DFT results

We ran r2SCAN+U on Pt2TiO6 (Pbcn) and found that its share of the positive part of the expansion at 300 K that modes with a negative Grüneisen parameter cancel, by r2SCAN+U is 0.00 % and its mean linear thermal expansion at 300 K in the full quasi-harmonic approximation by r2SCAN+U is 4.2 10⁻⁶/K.

We ran r2SCAN+U on K3CuO2 (P41212) and found that its share of the positive part of the expansion at 300 K that modes with a negative Grüneisen parameter cancel, by r2SCAN+U is 0.00 %.